Computed values

Nb2NiO10Te2 in P-1 | r2SCAN+U | net moment 0.00 μB/atom
AuGeY2 in Amm2 | r2SCAN | volume 23.8 Å³/atom
Ca3Ga2N4 in C2/c | r2SCAN | lattice thermal conductivity along a at 300 K by the Boltzmann equation in r2SCAN 4.47 W/(m K) | lattice thermal conductivity along b at 300 K by the Boltzmann equation in r2SCAN 4.37 W/(m K) | lattice thermal conductivity along c at 300 K by the Boltzmann equation in r2SCAN 5.31 W/(m K) | free path beyond which half of the heat is carried at 300 K by the Boltzmann equation in r2SCAN 42.4 nm | mean lattice thermal conductivity with one isotope of each element at 300 K by the Boltzmann equation in r2SCAN 4.75 W/(m K) | share of the heat-carrying phonons' scattering that is by four-phonon collisions at 300 K by the Boltzmann equation in r2SCAN 9.8 %
Gd2LiO6Ru in P21/c | HSE06 | calculated least direct gap 2.67 eV
SbSe3Te in P21/m, (10-2) surface | r2SCAN+rVV10 (remark: perhaps lowered by a distortion) | surface energy 0.18 J/m2
LiO5S2Ti2Y2 in Immm | r2SCAN (remark: the magnetic order is undecided) | net moment 0.07 μB/atom
AuMg6Rh5 in Cmmm | r2SCAN | shear modulus 61 GPa | Young's modulus 157 GPa
Ga2MgN4Si in I-42m | Boltzmann equation in r2SCAN | share of the lattice thermal conductivity that is tunnelling between modes at 300 K by the Boltzmann equation in r2SCAN 0.16 % | ratio of the best direction's lattice thermal conductivity to the worst's at 300 K by the Boltzmann equation in r2SCAN 1.10 | lattice thermal conductivity in its worst direction at 300 K by the Boltzmann equation in r2SCAN 80.91 W/(m K) | mean width of the phonons, as a share of their frequency, at 300 K by the Boltzmann equation in r2SCAN 0.37 % | mean lattice thermal conductivity in r2SCAN at 300 K 86.3 W/(m K)
CdSiP2 in I-42d | HSE06+D3 | net moment 0.00 μB/atom
HfGeO4 in I41/a, (001) surface | r2SCAN+rVV10 | ionization energy 7.91 eV
NaBaNb2O6 in P4/mmm | r2SCAN, from the Fermi surface | mean plasma frequency 3.73 eV
BiO4Sc in P2/c | r2SCAN's bands fitted to HSE06's (with spin-orbit coupling) | band gap of the bands used, in HSE06 with spin-orbit coupling 2.67 eV